Calculated properties

We ran SevenNet-l3i5 (machine-learned potential) on the Nb-In-Sn compound Nb<sub>6</sub>InSn (Pm-3) (superlattice period 1 + 1) and found that its enthalpy of formation is -0.09 eV per atom.
When BaMgO4 (C2) is calculated with TASK, the computed energy gap is 3.92 eV.
We ran PET-OMat-S (machine-learned potential) on Hf<sub>3</sub>SnN (hafnium tin nitride) (Cmcm) and found that its enthalpy of formation is -0.95 eV per atom.
We ran MACE-MPA-0 (machine-learned potential) on the Rh-Cu compound RhCu<sub>4</sub> (I4/m) and found that its Hill-averaged shear modulus G<sub>H</sub> is 51.73 GPa, its E<sub>Hill</sub> is 139.4 GPa, its elastic stiffness constant C<sub>11</sub> is 208.6 GPa, its elastic stiffness constant C<sub>12</sub> is 116.5 GPa, its elastic stiffness constant C<sub>13</sub> is 134.0 GPa and its elastic stiffness constant C<sub>33</sub> is 183.6 GPa.
We ran LDA on HfSeTe (P-3m1) and found that its average DOS within approximately ±0.4 eV of the Fermi level is 0.236 states/eV per atom.
When Mg<sub>2</sub>ZnAs<sub>2</sub> (magnesium zinc arsenide) (P3m1) is calculated with HSE06, the computed energy gap is 1.05 eV.
When PtSnO (platinum tin oxide) (Pca2<sub>1</sub>) is calculated with PBEsol, the enthalpy of formation is -0.70 eV per atom.
When a two-dimensional crystal of BSe (2L, parallel, top-layer Se over bottom-layer B) is calculated with mBEEF, the electron affinity is 3.00 eV.
When KCs<sub>5</sub>SbAs (P-6m2) (superlattice period 1 + 1) is calculated with r2SCAN (remark: doubtful: the gap is so narrow that the bands may be crossed or inverted), the computed energy gap is 0.13 eV.
We ran PBEsol on Sc2NAs (R-3m) and found that its average volume per atom is 15.0 A^3/atom.
When GaInZn<sub>2</sub>P<sub>2</sub>O<sub>2</sub> (Pm) (superlattice period 2 + 2) is calculated with r2SCAN, the enthalpy of formation is -0.87 eV per atom.
We ran SCAN+rVV10 on a two-dimensional crystal of TlCaSCl (remark: doubtful) and found that its electron affinity is 4.10 eV.
When GaAlSSe<sub>2</sub> (Imm2) (superlattice period 1 + 1) is calculated with PBEsol (remark: doubtful), the average electron effective mass is 0.42 m0.
We ran r2SCAN on the Hf-Zr-Al compound HfZrAl<sub>3</sub> (C2) (superlattice period 4 + 4) and found that its enthalpy of formation is -0.53 eV per atom.
When MoWB4 (R3m) (1 + 1 superlattice) is calculated with SevenNet-l3i5 (machine-learned potential), the elastic Debye temperature θ<sub>D</sub> is 591.0 K.
When the U-Co-Sn compound UCo<sub>4</sub>Sn (F-43m) is calculated with WC, the average DOS within approximately ±0.4 eV of the Fermi level is 1.369 states/eV per atom.
We ran HSE06 on VWB4 (Pmmm) (1 + 1 superlattice) and found that its average volume per atom is 8.2 A^3/atom.
We ran HSE06 on Au3GaSe4 (I-42m) and found that its computed energy gap is 0.00 eV.
We ran HSE06 on Cd4MgHgSe4Te2 (Pmm2) (1 + 1 superlattice) and found that its Mg–neighbour distance averaged over the 4 closest atoms is 2.689 Å.
We ran SevenNet-0 (machine-learned potential) on ordered Mo<sub>0.5</sub>W<sub>0.5</sub>Cr<sub>5</sub> (Pmmm) (superlattice period 1 + 1) and found that its average volume per atom is 12.4 A^3/atom.
We ran r2SCAN on Al<sub>2</sub>NbVO<sub>8</sub> (aluminum niobium vanadium oxide) (Pmma) (superlattice period 2 + 2) and found that its computed energy gap is 3.31 eV.
We ran PBEsol on KAgBr2 (P4/mmm) (1 + 1 superlattice) and found that its direction-averaged optical dielectric constant is 4.398 and its direction-averaged n(0) is 2.097.
We ran HSE06 on ZnMgPN<sub>3</sub> (Cm) (superlattice period 1 + 1) and found that its Zn–neighbour distance averaged over the 4 closest atoms is 2.063 Å and its Mg–neighbour distance averaged over the 4 closest atoms is 2.070 Å.
When In<sub>8</sub>BiSb (indium bismuth antimonide) (P-3m1) (superlattice period 1 + 1) is calculated with HSE06 (remark: doubtful: it includes the strain energy of another functional's geometry), the enthalpy of formation is 0.03 eV per atom.